- Ca2MgMoO6 (Fm-3m): r2SCAN meta-GGA heat of formation -2.85 eV/atom
- Ga6PSb4As (C2, monoclinic): DFT-LDA (remark: doubtful: it includes the strain energy of another functional's geometry) heat of formation -0.20 eV/atom